Q: What does HSE give for AgF$_{6}$Zr (I4/m) (wavelength: 193)?
A: The real part of the complex refractive index at 193 nm from HSE06 bands is 1.53 and the optical birefringence at a wavelength of 193 nm based on the HSE06 electronic structure is 0.049.